Calculated properties

rhombohedral ZnHg4Se5 (R3m) by PET-OMat-S (machine-learned potential) → C44 14.05 GPa, Poisson's ratio (Voigt–Reuss–Hill average) 0.338, speed of sound (longitudinal, polycrystalline) 2.987 km s⁻¹, transverse wave speed cT in a polycrystalline solid 1.477 km s⁻¹, Debye temperature from elastic wave velocities 160.0 K
WCo3In2 (P4/mmm) by HSE06 (remark: without LO-TO splitting) → top zone-centre optical mode 234 cm^-1